Calculated properties

1. TlIn3Sc4O8 [Pm]: DFT-PBEsol ΔE_mix vs. Ima2 TlScO₂ and Ima2 InScO₂ -0.377 meV/atom
2. TlInSc₂O₄ (thallium indium scandium oxide) [Cm]: DFT-r2SCAN ΔE_mix vs. Ima2 TlScO₂ and Ima2 InScO₂ -6.669 meV/atom